First-principles data

crystal & system & method & remark & result \\
\hline
(101) face of alpha-cristobalite SiO$_{2}$ carrying 4.9 hydroxyls per square nanometre as single silanols & C atom (in C6H19N3Sb; bonded to 3 H and N; C-N 1.45 Å; one of 4 alike) of reacted Sb(NMe2)3 (turned into C6H19N3Sb (with H from the slab, on O)), coverage 0.61 per nm² & PBEsol ΔSCF on r2SCAN+rVV10 geometries & not checked against measurements; other products may be lower; less sure, as electrons probably drifted into a level that the hole pulls down & core-level C 1s binding-energy shift (relative to C bonded to 3 H and N in gaseous Sb(NMe2)3) 0.43 eV \\
hydroxylated α-Al$_{2}$O$_{3}$(0001) surface with 15.3 bridging OH groups per nm² & C atom (in a molecule with no bond to the surface; bonded to 2 H, N and C) of intact adsorbed (3-aminopropyl)triethoxysilane, coverage 0.73 per nm² & PBEsol ΔSCF on r2SCAN+rVV10 geometries & not checked against measurements & core-level C 1s binding-energy shift (relative to C bonded to 2 H, N and C in gaseous APTES) -0.31 eV \\